Calculated properties

With r²SCAN, we obtain for Mg substituting for Si (site 2 of 2) in SiO2 [P-1] (1 in 12) a mean distance between the dopant and its 4 nearest neighbours of 1.897 Å and a lattice volume change on a per-atom basis of 5.300 %.